Calculated properties

Q: What does r2SCAN+rVV10 with HSE06 band edges give for the F-43m ZnS (100)/I4/mmm Ca4Sb2O (001) interface?
A: The valence-band edge of ZnS above that of Ca4Sb2O is -1.88 eV and the conduction-band edge of ZnS above that of Ca4Sb2O is 0.161 eV.

Task: estimate the r2SCAN+rVV10 with HSE06 band edges result for the P-4m2 AlInP2 (001) [zincblende (100)]/Pm-3m BaSnO3 (100) interface, lattice match 2.
Answer: valence-band edge of AlInP2 above that of BaSnO3 1.98 eV and conduction-band edge of AlInP2 above that of BaSnO3 1.58 eV

Task: estimate the r2SCAN+rVV10 with HSE06 band edges result for the P-3m1 La2O2S (01-11)/Pm-3m SrTiO3 (100) interface.
Answer: valence-band edge of La2O2S above that of SrTiO3 0.624 eV and conduction-band edge of La2O2S above that of SrTiO3 1.37 eV

Q: What does r2SCAN+rVV10 with HSE06 band edges give for the F-43m ScNiSb (110)/F-43m ZnTe (110) interface?
A: The valence-band edge of ScNiSb above that of ZnTe is 1.34 eV and the conduction-band edge of ScNiSb above that of ZnTe is -0.334 eV.

Q: What does r2SCAN+rVV10 with HSE06 band edges give for P42/mnm MgF2(100) on C2/m In2Ge2O7(111), fit 2?
A: The valence-band edge of MgF2 above that of In2Ge2O7 is -3.03 eV and the conduction-band edge of MgF2 above that of In2Ge2O7 is 2.72 eV.

Task: estimate the r2SCAN+rVV10 with HSE06 band edges result for the P4mm BaTiO3 (100)/R-3m MgAl2Se4 (0001) interface.
Answer: valence-band edge of BaTiO3 above that of MgAl2Se4 -1.77 eV and conduction-band edge of BaTiO3 above that of MgAl2Se4 -0.446 eV

Q: What does r2SCAN+rVV10 with HSE06 band edges give for the P4/nmm BaHCl (001)/F-43m GaAs (110) interface?
A: The valence-band edge of BaHCl above that of GaAs is -1.34 eV and the conduction-band edge of BaHCl above that of GaAs is 1.79 eV.

Task: estimate the r2SCAN+rVV10 with HSE06 band edges result for the R-3m RbLuSe2 (11-20)/Fd-3m Ge (110) interface.
Answer: valence-band edge of RbLuSe2 above that of Ge -1.62 eV and conduction-band edge of RbLuSe2 above that of Ge 0.368 eV

Q: What does r2SCAN+rVV10 with HSE06 band edges give for the Pm-3m BaZrO3 (100)/F-43m GaP (110) interface?
A: The valence-band edge of BaZrO3 above that of GaP is -2.06 eV and the conduction-band edge of BaZrO3 above that of GaP is 0.410 eV.

Task: estimate the r2SCAN+rVV10 with HSE06 band edges result for R-3m KYS2(10-11) on Fd-3m Si(100).
Answer: valence-band edge of KYS2 above that of Si -1.84 eV and conduction-band edge of KYS2 above that of Si 0.291 eV

Q: What does r2SCAN+rVV10 with HSE06 band edges give for Pca21 HfO2(110) on Cc Cu2GeS3(010)?
A: The valence-band edge of HfO2 above that of Cu2GeS3 is -3.22 eV and the conduction-band edge of HfO2 above that of Cu2GeS3 is 1.59 eV.

Q: What does r2SCAN+rVV10 with HSE06 band edges give for the R-3 MgTiO3 (0001)/P-3m1 Ge2Sb2Te5 (0001) interface?
A: The valence-band edge of MgTiO3 above that of Ge2Sb2Te5 is -2.16 eV and the conduction-band edge of MgTiO3 above that of Ge2Sb2Te5 is 2.77 eV.

Task: estimate the r2SCAN+rVV10 with HSE06 band edges result for the I-42d SiO2 (001)/Fm-3m PbSe (100) interface.
Answer: valence-band edge of SiO2 above that of PbSe -4.40 eV and conduction-band edge of SiO2 above that of PbSe 3.12 eV

Q: What does r2SCAN+rVV10 with HSE06 band edges give for the R-3m Sb2Te2Se (0001)/F-43m GaAs (111)B interface?
A: The valence-band edge of Sb2Te2Se above that of GaAs is -0.461 eV and the conduction-band edge of Sb2Te2Se above that of GaAs is -1.56 eV.

Task: estimate the r2SCAN+rVV10 with HSE06 band edges result for the I4/mmm Ca4Bi2O (001)/P41212 SiO2 (001) interface.
Answer: valence-band edge of Ca4Bi2O above that of SiO2 4.93 eV and conduction-band edge of Ca4Bi2O above that of SiO2 -1.70 eV

Task: estimate the r2SCAN+rVV10 with HSE06 band edges result for the C2/c Bi2Se3O10 (100)/Fm-3m GeTe (111) interface.
Answer: valence-band edge of Bi2Se3O10 above that of GeTe -4.34 eV and conduction-band edge of Bi2Se3O10 above that of GeTe 0.0699 eV

Q: What does r2SCAN+rVV10 with HSE06 band edges give for P2/c ZnWO4(110) on Cmc21 BaZnF4(010)?
A: The valence-band edge of ZnWO4 above that of BaZnF4 is 1.33 eV and the conduction-band edge of ZnWO4 above that of BaZnF4 is -1.49 eV.

Task: estimate the r2SCAN+rVV10 with HSE06 band edges result for the P-3m1 HfS2 (0001)/P63mc AlN (0001)A interface.
Answer: valence-band edge of HfS2 above that of AlN 2.75 eV and conduction-band edge of HfS2 above that of AlN -1.05 eV

Task: estimate the r2SCAN+rVV10 with HSE06 band edges result for the Fm-3m Li2O (111)/R-3m Sb2Te3 (0001) interface.
Answer: valence-band edge of Li2O above that of Sb2Te3 -0.744 eV and conduction-band edge of Li2O above that of Sb2Te3 5.71 eV

Q: What does r2SCAN+rVV10 with HSE06 band edges give for the Fm-3m NaI (100)/Fd-3m Si (111) interface?
A: The valence-band edge of NaI above that of Si is -2.56 eV and the conduction-band edge of NaI above that of Si is 0.796 eV.

Q: What does r2SCAN+rVV10 with HSE06 band edges give for the P-3m1 ZrSe2 (0001)/Pnnm RuP2 (010) interface?
A: The valence-band edge of ZrSe2 above that of RuP2 is 0.409 eV and the conduction-band edge of ZrSe2 above that of RuP2 is 0.208 eV.

Q: What does r2SCAN+rVV10 with HSE06 band edges give for the I-42m Ag2BaGeS4 (001)/P42/mnm MgTa2O6 (100) interface?
A: The valence-band edge of Ag2BaGeS4 above that of MgTa2O6 is 2.57 eV and the conduction-band edge of Ag2BaGeS4 above that of MgTa2O6 is -0.248 eV.

Q: What does r2SCAN+rVV10 with HSE06 band edges give for the Fm-3m NiO (100)/I4/mcm KN3 (001) interface?
A: The valence-band edge of NiO above that of KN3 is 1.17 eV and the conduction-band edge of NiO above that of KN3 is 0.276 eV.

Task: estimate the r2SCAN+rVV10 with HSE06 band edges result for the Pnma SrH2 (100)/Fd-3m Ge (111) interface.
Answer: valence-band edge of SrH2 above that of Ge -2.08 eV and conduction-band edge of SrH2 above that of Ge 1.46 eV

Task: estimate the r2SCAN+rVV10 with HSE06 band edges result for the I4/mmm BaO2 (001)/Pnma NdRhO3 (100) interface (remark: 4f levels left out).
Answer: valence-band edge of BaO2 above that of NdRhO3 -0.771 eV and conduction-band edge of BaO2 above that of NdRhO3 0.823 eV

Q: What does r2SCAN+rVV10 with HSE06 band edges give for the Fm-3m PbSe (100)/P4/mbm KAlF4 (001) interface?
A: The valence-band edge of PbSe above that of KAlF4 is 3.88 eV and the conduction-band edge of PbSe above that of KAlF4 is -5.51 eV.

Task: estimate the r2SCAN+rVV10 with HSE06 band edges result for P42/mnm SnO2(100) on I4/mmm Ca4Bi2O(001).
Answer: valence-band edge of SnO2 above that of Ca4Bi2O -3.52 eV and conduction-band edge of SnO2 above that of Ca4Bi2O -1.59 eV

Q: What does r2SCAN+rVV10 with HSE06 band edges give for Fd-3m MgAl2O4(111) on Pnnm RuSb2(010)?
A: The valence-band edge of MgAl2O4 above that of RuSb2 is -3.54 eV and the conduction-band edge of MgAl2O4 above that of RuSb2 is 3.20 eV.

Task: estimate the r2SCAN+rVV10 with HSE06 band edges result for the Fm-3m PbSe (100)/P63mc AlN (10-10) interface.
Answer: valence-band edge of PbSe above that of AlN 2.16 eV and conduction-band edge of PbSe above that of AlN -3.17 eV

Task: estimate the r2SCAN+rVV10 with HSE06 band edges result for the Fm-3m CaF2 (110)/P-4m2 CdZnTe2 (100) [zincblende (110)] interface.
Answer: valence-band edge of CaF2 above that of CdZnTe2 -4.72 eV and conduction-band edge of CaF2 above that of CdZnTe2 3.25 eV

Q: What does r2SCAN+rVV10 with HSE06 band edges give for the P63/mmc WSe2 (0001)/P42/mnm MgF2 (101) interface?
A: The valence-band edge of WSe2 above that of MgF2 is 5.54 eV and the conduction-band edge of WSe2 above that of MgF2 is -2.68 eV.

Q: What does r2SCAN+rVV10 with HSE06 band edges give for the P63/mmc BN (0001)/Fddd BaAu2P4 (011) interface?
A: The valence-band edge of BN above that of BaAu2P4 is -2.18 eV and the conduction-band edge of BN above that of BaAu2P4 is 2.57 eV.